| Formula | System | Method | Remark | d$_{min}$(P-Ir) [Å] | Bader partial charge on the P solute [e] | Additional expansion perpendicular to the boundary plane vs. the clean boundary [Å] |
|---|---|---|---|---|---|---|
| phosphorus impurity at the Σ5 (210)[001] symmetric tilt boundary in fcc iridium | on Ir sites, solute coverage 6.05 atoms/nm² | r2SCAN | the solute changed the boundary's structure | 2.30 | 0.24 | -0.32 |